crystal; case; functional; log10 of the reaction probability per collision from the gas (300 °C)
splitting of adsorbed NiCl2 into adsorbed NiCl and one chlorine adatom on Si-terminated NiSi2(111) with silicon predeposited at an areal density of 15.6 atoms/nm²; supercell area of 1.15 nm²; harmonic transition-state theory on RPBE//rev-vdW-DF2; 0.0